First-principles data

| Crystal | Symmetry | Theory | Volume [Å³ per atom] |
|---|---|---|---|
| ZnGeTeO6 | P312 | r2SCAN+rVV10 | 11 |
| orthorhombic NiTiP | #62 | OFR2 | 12 |
| triclinic AlInCu$_{2}$Se$_{2}$S$_{2}$ | #1 | r2SCANh | 21 |
| MgAg5 | P-62m | DFT-r2SCAN | 17 |
| tetragonal LaCa$_{2}$KF$_{8}$ | #139 | DFT-HSE06 | 15 |
| tetragonal Sn$_{4}$Cd$_{8}$TiGe$_{3}$P$_{16}$ | #82 | r2SCANh | 24 |
| ZnInGaO4 | R3m | DFT-r2SCAN | 12 |
| orthorhombic Ga$_{2}$Re | #70 | DFT-r2SCAN | 14 |